DFT results

Crystal, Case, Functional, Remark, ¹⁷O quadrupolar coupling constant C_Q [MHz]
a-InGaZnO4 obtained at a quenching rate of 3 K ps⁻¹, "O atom (bonded to 1 Ga and 3 Zn; 2.73 Å from the defect) at interstitial H (charge -1; as H on metal; nearest metals Ga at 1.7 Å, Zn at 1.8 Å, Ga at 2.5 Å, In at 2.9 Å and In at 3.2 Å)", HSE06 on r2SCAN geometries, such values missed their lab check; a learned potential made the glass; usually not the lowest form at this charge, -3.38